With DFT (PBE), we obtain for the In2PSb (11-20) surface [R3m, rhombohedral] (4.4 Å film) a nearest-neighbor distance averaged over all atoms of 2.603 Å, a film thickness t from the outermost nuclear positions of 3.204 Å and a minimum interatomic distance of 2.522 Å.
Calculations on a sheet of NbS2 (niobium(IV) sulfide) [P63/mmc, hexagonal] (2 layers) with PBE+D3(BJ) yield a nearest-neighbor distance averaged over all atoms of 2.466 Å, a height difference Δz between the highest and lowest atoms of 8.948 Å and an average layer-to-layer distance of 5.808 Å.
Calculations on the layered alpha-lithium aluminium oxide (11-20) surface (5.6 Å film) with DFT (PBEsol) yield a nearest-neighbor distance averaged over all atoms of 1.847 Å, a film thickness t from the outermost nuclear positions of 4.257 Å and a minimum interatomic distance of 1.768 Å.
Calculations on the VNbSe4 (001) surface [P21/c, monoclinic] (8.6 Å film) with DFT (PBEsol) yield a nearest-neighbor distance averaged over all atoms of 2.385 Å, a film thickness t from the outermost nuclear positions of 6.947 Å and a minimum interatomic distance of 2.281 Å.
Calculations on a sheet of InS (indium(II) sulfide) [P63/mmc, hexagonal] (1 layer) with PBE+D3(BJ) yield a nearest-neighbor distance averaged over all atoms of 2.538 Å, a height difference Δz between the highest and lowest atoms of 5.197 Å and an a-axis length of 3.876 Å.
Calculations on the (11-20) facet of SiC (carborundum) [P-6m2, hexagonal] (7.7 Å film) with DFT (PBE) yield a nearest-neighbor distance averaged over all atoms of 1.695 Å, a film thickness t from the outermost nuclear positions of 6.469 Å and a minimum interatomic distance of 1.364 Å.
Calculations on the Pb3Cd2SeTe4 (11-20) surface [R-3m, rhombohedral] (6.6 Å film) with DFT (PBEsol) yield a nearest-neighbor distance averaged over all atoms of 2.855 Å, a film thickness t from the outermost nuclear positions of 4.590 Å and a minimum interatomic distance of 2.731 Å.
With DFT (PBEsol), we obtain for a (001) film of HfC (hafnium(IV) carbide) (about 12 Å thick, with V for the outermost Hf) a nearest-neighbor distance averaged over all atoms of 2.108 Å, a height difference Δz between the highest and lowest atoms of 8.935 Å and a separation between a replacement atom and the closest atom in the rest of the thin film of 1.917 Å.
With DFT (PBE), we obtain for the Fe2CoNi (110) surface [Pmmm, orthorhombic] (8.2 Å film) a nearest-neighbor distance averaged over all atoms of 2.462 Å, a film thickness t from the outermost nuclear positions of 6.152 Å and a minimum interatomic distance of 2.445 Å.
With DFT (PBE), we obtain for the 4H-zinc monosulfide (10-10) surface (13.3 Å film) a nearest-neighbor distance averaged over all atoms of 2.295 Å, a film thickness t from the outermost nuclear positions of 12.63 Å and a minimum interatomic distance of 2.184 Å.
With DFT (LDA), we obtain for cubic germanium(II) telluride (remark: doubtful: the cell's symmetry or starting geometry may have kept it from a lower structure) a nearest-neighbor distance averaged over all atoms of 2.922 Å and a minimum interatomic distance of 2.922 Å.
With DFT (PBE), we obtain for the Al2AsSb (100) surface [P-4m2, tetragonal] (14.8 Å film) a nearest-neighbor distance averaged over all atoms of 2.555 Å, a film thickness t from the outermost nuclear positions of 13.51 Å and a minimum interatomic distance of 2.445 Å.
Calculations on the Ga2NAs (11-20) surface [P3m1, trigonal] (3.6 Å film) with DFT (r2SCAN) yield a nearest-neighbor distance averaged over all atoms of 1.981 Å, a film thickness t from the outermost nuclear positions of 2.880 Å and a minimum interatomic distance of 1.844 Å.
With DFT (LDA), we obtain for the (110) surface of NiSiAs [F-43m] (3.9 Å film) a nearest-neighbor distance averaged over all atoms of 2.276 Å, a film thickness t from the outermost nuclear positions of 2.353 Å and a minimum interatomic distance of 2.225 Å.
Calculations on the (100) surface of Al5P2As3 [I-4m2] (7.9 Å film) with DFT (r2SCAN) yield a nearest-neighbor distance averaged over all atoms of 2.374 Å, a film thickness t from the outermost nuclear positions of 6.680 Å and a minimum interatomic distance of 2.330 Å.
Calculations on the (11-20) surface of AlB2-type HfB2 [P6/mmm] (9.4 Å film) with DFT (r2SCAN) yield a nearest-neighbor distance averaged over all atoms of 2.007 Å, a film thickness t from the outermost nuclear positions of 7.959 Å and a minimum interatomic distance of 1.729 Å.
Calculations on the Fe2Ni (10-11) surface [P-3m1, trigonal] (4.0 Å film) with DFT (PBEsol) yield a nearest-neighbor distance averaged over all atoms of 2.358 Å, a film thickness t from the outermost nuclear positions of 1.936 Å and a minimum interatomic distance of 2.358 Å.
Calculations on the Zr2N (001) surface [P42/mnm, tetragonal] (4.9 Å film) with DFT (r2SCAN) yield a nearest-neighbor distance averaged over all atoms of 2.126 Å, a film thickness t from the outermost nuclear positions of 3.165 Å and a minimum interatomic distance of 2.068 Å.
Calculations on the (001) facet of IrO2 (iridium(IV) oxide) [P42/mnm, tetragonal] (4.7 Å film) with DFT (PBEsol) yield a nearest-neighbor distance averaged over all atoms of 1.906 Å, a film thickness t from the outermost nuclear positions of 3.093 Å and a minimum interatomic distance of 1.880 Å.
Calculations on a sheet of CdCl2 (cadmium dichloride) [R-3m, rhombohedral] (2 layers) with r2SCAN+D3(BJ) yield a nearest-neighbor distance averaged over all atoms of 2.643 Å, a height difference Δz between the highest and lowest atoms of 8.785 Å and an average layer-to-layer distance of 5.887 Å.
Calculations on the Mg2SnSiN4 (100) surface [I-4, tetragonal] (11.8 Å film) with DFT (PBEsol) yield a nearest-neighbor distance averaged over all atoms of 1.869 Å, a film thickness t from the outermost nuclear positions of 10.86 Å and a minimum interatomic distance of 1.727 Å.
Calculations on the Li2AgCl3 (010) surface [Immm, orthorhombic] (7.9 Å film) with DFT (PBEsol) yield a nearest-neighbor distance averaged over all atoms of 2.525 Å, a film thickness t from the outermost nuclear positions of 5.391 Å and a minimum interatomic distance of 2.423 Å.
With DFT (PBEsol), we obtain for the Cd5S3SeTe (11-20) surface [R3m, rhombohedral] (6.4 Å film) a nearest-neighbor distance averaged over all atoms of 2.532 Å, a film thickness t from the outermost nuclear positions of 5.149 Å and a minimum interatomic distance of 2.454 Å.
Calculations on the (100) surface of Y2Si3N4O3 [P-421m] (3.8 Å film) with DFT (PBEsol) yield a nearest-neighbor distance averaged over all atoms of 1.779 Å, a film thickness t from the outermost nuclear positions of 2.252 Å and a minimum interatomic distance of 1.639 Å.
With DFT (PBEsol), we obtain for the (111) surface of LaIn3 [Pm-3m] (5.4 Å film) a nearest-neighbor distance averaged over all atoms of 3.038 Å, a film thickness t from the outermost nuclear positions of 2.750 Å and a minimum interatomic distance of 2.991 Å.
With DFT (PBE), we obtain for the Pt3Se2Te4 (010) surface [Cm, monoclinic] (4.0 Å film) a nearest-neighbor distance averaged over all atoms of 2.499 Å, a film thickness t from the outermost nuclear positions of 3.605 Å and a minimum interatomic distance of 2.417 Å.
Calculations on the Ga2AlPAs2 (010) surface [Imm2, orthorhombic] (5.9 Å film) with DFT (PBEsol) yield a nearest-neighbor distance averaged over all atoms of 2.394 Å, a film thickness t from the outermost nuclear positions of 4.431 Å and a minimum interatomic distance of 2.370 Å.
Calculations on the (010) surface of Cd2ZnSSe2 [Cm] (6.3 Å film) with DFT (PBE) yield a nearest-neighbor distance averaged over all atoms of 2.442 Å, a film thickness t from the outermost nuclear positions of 4.654 Å and a minimum interatomic distance of 2.273 Å.
With PBE+D3(BJ), we obtain for a sheet of SnGeBi4Te8 [Cm, monoclinic] (1 layer) a nearest-neighbor distance averaged over all atoms of 3.017 Å, a height difference Δz between the highest and lowest atoms of 11.39 Å, an a-axis length of 4.313 Å and a unit cell dimension b of 7.474 Å.
Calculations on the Pt2Bi3Sb (0001) surface [R-3, rhombohedral] (4.0 Å film) with DFT (PBEsol) yield a nearest-neighbor distance averaged over all atoms of 2.822 Å, a film thickness t from the outermost nuclear positions of 1.984 Å and a minimum interatomic distance of 2.796 Å.
Calculations on the (100) surface of PrCuAl3 [I4mm] (4.2 Å film) with DFT (PBEsol) yield a nearest-neighbor distance averaged over all atoms of 2.559 Å, a film thickness t from the outermost nuclear positions of 2.478 Å and a minimum interatomic distance of 2.405 Å.
With DFT (LDA), we obtain for the InAlO3 (11-20) surface [R3c, rhombohedral] (10.2 Å film) a nearest-neighbor distance averaged over all atoms of 1.900 Å, a film thickness t from the outermost nuclear positions of 9.453 Å and a minimum interatomic distance of 1.800 Å.